Compound & Symmetry & Functional & Result \\
\hline
C1 Hf2 Ti2 & P-3m1, no. 164 & MACE-MPA-0 (machine-learned potential) & lowest optical phonon at the zone centre (negative if imaginary) 60.46 cm⁻¹ \\
VMnAl2 & Imm2 & PBEsol+DMFT & largest lasting moment of a d shell in the paramagnet 0.041 μB; largest instantaneous moment of a d shell 1.940 μB \\